crystal & symmetry & method & result \\
\hline
SrAl$_2$As$_2$ & R$\bar{3}$m & r2SCAN+rVV10 & elastic constant (C11) 127 GPa; elastic constant (C12) 28.1 GPa; elastic constant (C13) 33.6 GPa; elastic constant (C33) 116 GPa; elastic constant (C44) 42.1 GPa; elastic constant (C14) 17.3 GPa \\
FrAmF$_6$ & R$\bar{3}$ & r2SCAN & electron mass (in the ab plane) 49 m_e; electron mass (along c) 28 m_e \\